the reaction Cu(hfac)(cod)* + H* → Cu(cod)* + Hhfac* on Al/Cu-terminated η2-CuAl(001) (axes b < c < a), Hhfac: hexafluoroacetylacetone (enol), cod: 1,5-cyclooctadiene, hfac: hexafluoroacetylacetonate / harmonic transition-state theory on rev-vdW-DF2 (remark: this method missed its lab check on barriers; a lower path, on which other bonds change too, may exist; the path's real top is probably higher; probably too high; only an estimate, as no saddle converged) / 300 °C reverse rate constant per site at unit coverages, log10(k/s⁻¹): -0.3
Co(CH2CHCH2)(CO)3(a) → Co(CH2CHCH)(CO)3(a) + H(a) on the Co(0001) facet / harmonic transition-state theory on optB88-vdW//rev-vdW-DF2 (remark: the same calculation in rev-vdW-DF2 missed its lab check on barriers; it probably has a faster way to split) / 300 °C reverse rate constant per site at unit coverages, log10(k/s⁻¹): 5.8 / log10 of the reactive uptake coefficient per gas-surface collision at T = 300 °C: 0.0
H transfer to the surface (SiH3CH3* → SiH2CH3* + H*) on the Si-terminated (112) slab of tetragonal MoSi2 with a preadsorbed Br layer of 6.5 atoms nm⁻², surface cell area 1.24 nm² / harmonic transition-state theory on rev-vdW-DF2 (remark: this method missed its lab check on clean surfaces' barriers; the surface itself rearranges; the layer rearranges into a higher form than its reference, and a lower one may exist; the layer has a lower arrangement that the search missed) / 300 °C reverse rate constant per site at unit coverages, log10(k/s⁻¹): 1.7
SiH2Cl2* → SiH2Cl* + Cl* over Si-terminated NiSi2(111) in the presence of 5.2 CH2CHCH2 per nm², surface cell area 1.15 nm² / harmonic transition-state theory on RPBE//rev-vdW-DF2 (remark: the surface itself rearranges; the layer has a lower arrangement that the search missed; the layer rearranges into a higher form than its reference, and a lower one may exist; the search may have missed a lower arrangement of the layer; the barrier may be too low, as DFT didn't follow the whole path) / 300 °C reverse rate constant per site at unit coverages, log10(k/s⁻¹): 3.0
the reaction Si2H6* → SiH3SiH2* + H* on Rh(211) precovered with 1.7 hfac per nm², 1.78 nm² cell, hfac: hexafluoroacetylacetonate / harmonic transition-state theory on r2SCAN+rVV10//rev-vdW-DF2 (remark: the same calculation in rev-vdW-DF2 missed its lab check on clean surfaces' barriers; the layer rearranges into a higher form than its reference, and a lower one may exist; an adsorbate has partly split; an adsorbed state may be short-lived; the layer has a lower arrangement that the search missed; the search may have missed a lower arrangement of the layer; the saddle is mainly another motion than the bond's breaking; the slab's lower magnetic state isn't used) / 300 °C reverse rate constant per site at unit coverages, log10(k/s⁻¹): -19.6
surface reaction Al(CH3)2Cl2* + TiCl3* ⟶ Ti(CH3)Cl3* + Al(CH3)Cl2* on the Al-terminated Al3Ti(110) slab / harmonic transition-state theory on r2SCAN+rVV10//rev-vdW-DF2 (remark: the same calculation in rev-vdW-DF2 missed its lab check on barriers; the barrier may be too low, as DFT didn't follow the whole path; only an estimate, as no saddle converged) / 300 °C reverse rate constant per site at unit coverages, log10(k/s⁻¹): 0.1
decomposition HCOOH* → HCO* + OH* at 1.3 (Cp) nm⁻² precoverage on Ru(0001), surface cell area 1.59 nm² / harmonic transition-state theory on r2SCAN+rVV10//rev-vdW-DF2 (remark: the same calculation in rev-vdW-DF2 missed its lab check on clean surfaces' barriers; an adsorbed state may be short-lived) / 300 °C reverse rate constant per site at unit coverages, log10(k/s⁻¹): 4.8
the reaction SiI3CH3* → SiI2CH3* + I* on Si/Ti-terminated C54-TiSi2(131) (axes a < b < c) / harmonic transition-state theory on rev-vdW-DF2 (remark: this method missed its lab check on barriers; it probably has a faster way to split; further bonds break past the saddle) / 300 °C reverse rate constant per site at unit coverages, log10(k/s⁻¹): 2.2 / log10 of the reactive uptake coefficient per gas-surface collision at T = 300 °C: 0.0
splitting of surface-bound SiCl2 into adsorbed SiCl and one chlorine adatom on the silicon-terminated (110) face of Mo3Si precovered with 8.9 carbon atoms per square nanometer, surface cell area 1.35 nm² / harmonic transition-state theory on r2SCAN+rVV10//rev-vdW-DF2 (remark: the same calculation in rev-vdW-DF2 missed its lab check on clean surfaces' barriers; the surface itself rearranges; the layer rearranges into a higher form than its reference, and a lower one may exist; the saddle has no imaginary mode on a rigid slab; may include a further rebuilding of the surface) / 300 °C reverse rate constant per site at unit coverages, log10(k/s⁻¹): 5.7
H2_ad → 2 H_ad on Mo(110) with a preadsorbed I layer of 6.2 atoms nm⁻², surface cell area 1.12 nm² / harmonic transition-state theory on RPBE//rev-vdW-DF2 / 300 °C reverse rate constant per site at unit coverages, log10(k/s⁻¹): 5.0 / decadic logarithm of the reactive sticking coefficient at 300 °C in the absence of blocking by the layer: -3.1
reaction Cu(CH3N(CH2)CH2CH(CH3)O)(dmap)* → Cu(dmap)* + CH3N(CH2)CH2CH(CH3)O* on Al/Cu-terminated θ-CuAl2(101), dmap: 1-dimethylamino-2-propoxide / harmonic transition-state theory on RPBE//rev-vdW-DF2 (remark: the surface itself rearranges; no saddle was found on the path) / 300 °C reverse rate constant per site at unit coverages, log10(k/s⁻¹): 3.2
AlH(CH3)2(ads) → AlH(CH3)(ads) + CH3(ads) on RuAl(100) (Al termination, Ru precoverage 22.3 nm⁻²), surface cell area 1.07 nm² / harmonic transition-state theory on optB88-vdW//rev-vdW-DF2 (remark: the same calculation in rev-vdW-DF2 missed its lab check on clean surfaces' barriers; a bond is so stretched that an adsorbate may be little more than its pieces; the program warned about an electronic state; the surface itself rearranges; the layer rearranges into a lower form than its reference; the layer has a lower arrangement that the search missed; the layer is metastable; further bonds break past the saddle) / 300 °C reverse rate constant per site at unit coverages, log10(k/s⁻¹): 7.5
the reaction CH3CH2OH* → CH3CH2O* + H* on Pt(111) / harmonic transition-state theory on RPBE//rev-vdW-DF2 / 300 °C reverse rate constant per site at unit coverages, log10(k/s⁻¹): 12.5 / log10 of the reactive uptake coefficient per gas-surface collision at T = 300 °C: -11.7
the reaction Co(CH2CHCH2)(CO)2* → Co(CO)2* + CH2CHCH2* on Al/Co-terminated CoAl(110) / harmonic transition-state theory on RPBE//rev-vdW-DF2 (remark: a ligand is bound by another atom than usual; no saddle was found on the path) / 300 °C reverse rate constant per site at unit coverages, log10(k/s⁻¹): 3.8
the reaction ScCp3* + H* → ScCp2* + CpH* on Sc/Si-terminated ScSi(010) (axes c < a < b) / harmonic transition-state theory on r2SCAN+rVV10//rev-vdW-DF2 (remark: the same calculation in rev-vdW-DF2 missed its lab check on barriers; the barrier may be far too high, as the path may not begin at the reactant's lowest pose; only an estimate, as no saddle converged) / 300 °C reverse rate constant per site at unit coverages, log10(k/s⁻¹): 4.8
elementary step SiH3CH3(ads) → SiH2CH3(ads) + H(ads) on CsCl-structured RuSi(110) terminated by both Ru and Si, at CO precoverage of 6.2 nm⁻², surface cell area 0.97 nm² / harmonic transition-state theory on r2SCAN+rVV10//rev-vdW-DF2 (remark: the same calculation in rev-vdW-DF2 missed its lab check on clean surfaces' barriers) / 300 °C reverse rate constant per site at unit coverages, log10(k/s⁻¹): 3.5 / decadic logarithm of the reactive sticking coefficient at 300 °C in the absence of blocking by the layer: 0.0